First-principles data

## HNMe2 adsorbed on fluorinated monoclinic HfO2(001), with 7.6 bridging F per nm², coverage 0.95 per nm², intact
r²SCAN+rVV10 results
remark: one of several forms of this termination; the surface is metastable, as it has a lower form
deformation energy of the surface: 0.32 eV
deformation energy of the adsorbate: 0.04 eV
interaction energy of the deformed adsorbate and surface: -2.16 eV
nonlocal dispersion term of the adsorption energy: -0.33 eV

## 1,2,4-triazole adsorbed on hydroxylated anatase TiO2(001), with 4.7 terminal OH per nm², not dissociated, surface concentration 0.78E14 cm-2
r²SCAN+rVV10 results
remark: the real surface's reconstruction is left out
deformation energy of the surface: 0.80 eV
deformation energy of the adsorbate: 0.06 eV
interaction energy of the deformed adsorbate and surface: -1.99 eV
nonlocal dispersion term of the adsorption energy: -0.29 eV

## BF₃ on Si₀.₅Ge₀.₅(100)-(2×1):Cl, one Cl on every dimer atom, not dissociated, surface concentration 0.82E14 cm-2
r²SCAN+rVV10 results
remark: one random arrangement of the alloy
deformation energy of the surface: 0.01 eV
deformation energy of the adsorbate: 0.00 eV
interaction energy of the deformed adsorbate and surface: -0.22 eV
nonlocal dispersion term of the adsorption energy: -0.12 eV
zero-point energy change on adsorption: 0.01 eV
highest harmonic wavenumber of the adsorbate: 1450 cm-1

## tricarbonyl(1,3-cyclohexadiene)ruthenium adsorbed on bare RuAl(110), not dissociated, surface concentration 1.00E14 cm-2
r²SCAN+rVV10 results
deformation energy of the surface: 0.43 eV
deformation energy of the adsorbate: 3.82 eV
interaction energy of the deformed adsorbate and surface: -8.71 eV
nonlocal dispersion term of the adsorption energy: -0.99 eV

## adsorption of SiH₂Cl₂ on bare hexagonal La₂O₃(0001), not dissociated, surface concentration 0.83E14 cm-2
r²SCAN+rVV10 results
remark: at best metastable, as a reacted form is lower in r2SCAN+rVV10
deformation energy of the surface: 0.42 eV
deformation energy of the adsorbate: 1.39 eV
interaction energy of the deformed adsorbate and surface: -3.15 eV
nonlocal dispersion term of the adsorption energy: -0.30 eV
zero-point energy change on adsorption: 0.03 eV
highest harmonic wavenumber of the adsorbate: 2007 cm-1

## CrCp2 adsorbed on bare Cu(111), not dissociated, surface concentration 1.14E14 cm-2
r²SCAN+rVV10 results
deformation energy of the surface: 0.00 eV
deformation energy of the adsorbate: 0.04 eV
interaction energy of the deformed adsorbate and surface: -0.98 eV
nonlocal dispersion term of the adsorption energy: -0.48 eV

## SiH₂I₂ on O-terminated TiN(111), with 1 ML O in the next-layer N sites and 1/3 of the O atoms capped by H, not dissociated, surface concentration 1.08E14 cm-2
r²SCAN+rVV10 results
remark: an idealized termination
deformation energy of the surface: 0.01 eV
deformation energy of the adsorbate: 0.00 eV
interaction energy of the deformed adsorbate and surface: -0.60 eV
nonlocal dispersion term of the adsorption energy: -0.38 eV
zero-point energy change on adsorption: 0.01 eV
highest harmonic wavenumber of the adsorbate: 2261 cm-1

## SiMe2Cl2 adsorbed on β-Si3N4(0001) with 6.0 NH2 and 6.0 NH per nm², not dissociated, surface concentration 0.67E14 cm-2
r²SCAN+rVV10 results
deformation energy of the surface: 0.01 eV
deformation energy of the adsorbate: 0.01 eV
interaction energy of the deformed adsorbate and surface: -0.46 eV
nonlocal dispersion term of the adsorption energy: -0.27 eV

## ZnEt2 adsorbed on bare amorphous InGaZnO4, not dissociated, surface concentration 0.86E14 cm-2
r²SCAN+rVV10 results
remark: one small patch, and a learned potential made the glass; at best metastable, as a reacted form is lower in r2SCAN+rVV10
deformation energy of the surface: 0.65 eV
deformation energy of the adsorbate: 1.14 eV
interaction energy of the deformed adsorbate and surface: -3.52 eV
nonlocal dispersion term of the adsorption energy: -0.47 eV

## W(CO)6 adsorbed on amorphous Al2O3 with 7.2 OH per nm², coverage 0.90 per nm², intact
r²SCAN+rVV10 results
remark: one small patch, and a learned potential made the glass; the surface is metastable, as it has a lower form; a bond of the surface opens
deformation energy of the surface: 0.04 eV
deformation energy of the adsorbate: 0.03 eV
interaction energy of the deformed adsorbate and surface: -0.88 eV
nonlocal dispersion term of the adsorption energy: -0.44 eV

## Zr(NMe2)4 adsorbed on fluorinated β-Ga2O3(010), with 2.9 terminal F and 8.7 bridging F per nm², not dissociated, surface concentration 0.73E14 cm-2
r²SCAN+rVV10 results
remark: the surface is metastable, as it has a lower form; a bond of the surface opens
deformation energy of the surface: 2.21 eV
deformation energy of the adsorbate: 1.70 eV
interaction energy of the deformed adsorbate and surface: -8.03 eV
nonlocal dispersion term of the adsorption energy: -0.97 eV

## HNEt2 adsorbed on bare monoclinic ZrO2(-111), coverage 0.75 per nm², intact
r²SCAN+rVV10 results
deformation energy of the surface: 0.20 eV
deformation energy of the adsorbate: 0.16 eV
interaction energy of the deformed adsorbate and surface: -1.91 eV
nonlocal dispersion term of the adsorption energy: -0.44 eV

## Mo(NtBu)2(NMe2)2 adsorbed on amorphous SiO2 with 4.1 OH per nm², not dissociated, surface concentration 0.34E14 cm-2
r²SCAN+rVV10 results
remark: one small patch, and a learned potential made the glass; the surface is metastable, as it has a lower form; at best metastable, as a reacted form is lower in r2SCAN+rVV10
deformation energy of the surface: 0.19 eV
deformation energy of the adsorbate: 0.18 eV
interaction energy of the deformed adsorbate and surface: -1.73 eV
nonlocal dispersion term of the adsorption energy: -0.60 eV

## RuCpEt(CO)2 adsorbed on Si(100)-(2×1), with one Cl on each dimer atom, not dissociated, surface concentration 0.85E14 cm-2
r²SCAN+rVV10 results
deformation energy of the surface: 0.00 eV
deformation energy of the adsorbate: 0.02 eV
interaction energy of the deformed adsorbate and surface: -0.50 eV
nonlocal dispersion term of the adsorption energy: -0.37 eV

## SiH(NMe2)3 adsorbed on bare Pt(111), not dissociated, surface concentration 0.94E14 cm-2
r²SCAN+rVV10 results
remark: at best metastable, as a reacted form is lower in r2SCAN+rVV10
deformation energy of the surface: 0.05 eV
deformation energy of the adsorbate: 0.50 eV
interaction energy of the deformed adsorbate and surface: -2.60 eV
nonlocal dispersion term of the adsorption energy: -0.87 eV

## Si(OEt)4 adsorbed on bare Ge(100), with buckled dimers (p(2×2)), not dissociated, surface concentration 0.78E14 cm-2
r²SCAN+rVV10 results
deformation energy of the surface: 0.11 eV
deformation energy of the adsorbate: 0.28 eV
interaction energy of the deformed adsorbate and surface: -1.68 eV
nonlocal dispersion term of the adsorption energy: -0.69 eV

## H₂O on the pristine bixbyite In₂O₃ (111) surface, not dissociated, surface concentration 0.56E14 cm-2
r²SCAN+rVV10 results
deformation energy of the surface: 0.07 eV
deformation energy of the adsorbate: 0.06 eV
interaction energy of the deformed adsorbate and surface: -1.13 eV
nonlocal dispersion term of the adsorption energy: -0.11 eV
zero-point energy change on adsorption: 0.09 eV
highest harmonic wavenumber of the adsorbate: 3811 cm-1

## thiophene adsorbed on bare Rh(111), not dissociated, surface concentration 1.01E14 cm-2
r²SCAN+rVV10 results
remark: at best metastable, as a reacted form is lower in r2SCAN+rVV10
deformation energy of the surface: 0.39 eV
deformation energy of the adsorbate: 1.04 eV
interaction energy of the deformed adsorbate and surface: -4.42 eV
nonlocal dispersion term of the adsorption energy: -0.64 eV

## AlCl3 adsorbed on GaN(0001), with NH2 on three in four of the top Ga atoms and NH3 on the rest, coverage 0.95 per nm², intact
r²SCAN+rVV10 results
remark: the slab has an unscreened polarization field
deformation energy of the surface: 0.81 eV
deformation energy of the adsorbate: 0.84 eV
interaction energy of the deformed adsorbate and surface: -3.56 eV
nonlocal dispersion term of the adsorption energy: -0.36 eV
zero-point energy change on adsorption: 0.03 eV
highest harmonic wavenumber of the adsorbate: 526 cm-1

## H2O adsorbed on bare InP(110), coverage 0.68 per nm², intact
r²SCAN+rVV10 results
deformation energy of the surface: 0.11 eV
deformation energy of the adsorbate: 0.01 eV
interaction energy of the deformed adsorbate and surface: -1.11 eV
nonlocal dispersion term of the adsorption energy: -0.11 eV
zero-point energy change on adsorption: 0.09 eV
highest harmonic wavenumber of the adsorbate: 3560 cm-1

## SiH₃(NiPr₂) on θ-TaN(0001) with a full NH layer in place of the next N layer, not dissociated, surface concentration 1.12E14 cm-2
r²SCAN+rVV10 results
remark: an idealized termination
deformation energy of the surface: 0.01 eV
deformation energy of the adsorbate: 0.00 eV
interaction energy of the deformed adsorbate and surface: -0.66 eV
nonlocal dispersion term of the adsorption energy: -0.52 eV

## acetic acid adsorbed on a free monolayer of MoS2, not dissociated, surface concentration 0.72E14 cm-2
r²SCAN+rVV10 results
deformation energy of the surface: 0.00 eV
deformation energy of the adsorbate: 0.00 eV
interaction energy of the deformed adsorbate and surface: -0.31 eV
nonlocal dispersion term of the adsorption energy: -0.21 eV

## CH₄ adsorbed at the bare (010) face of α-MoO₃, not dissociated, surface concentration 0.77E14 cm-2
r²SCAN+rVV10 results
deformation energy of the surface: 0.01 eV
deformation energy of the adsorbate: 0.00 eV
interaction energy of the deformed adsorbate and surface: -0.13 eV
nonlocal dispersion term of the adsorption energy: -0.10 eV
zero-point energy change on adsorption: 0.03 eV
highest harmonic wavenumber of the adsorbate: 3156 cm-1

## Hf(NMe2)4 adsorbed on fluorinated wurtzite ZnO(10-10), with 11.9 F per nm², not dissociated, surface concentration 0.50E14 cm-2
r²SCAN+rVV10 results
remark: the surface is metastable, as it has a lower form; a bond of the surface opens
deformation energy of the surface: 2.02 eV
deformation energy of the adsorbate: 1.45 eV
interaction energy of the deformed adsorbate and surface: -6.41 eV
nonlocal dispersion term of the adsorption energy: -0.80 eV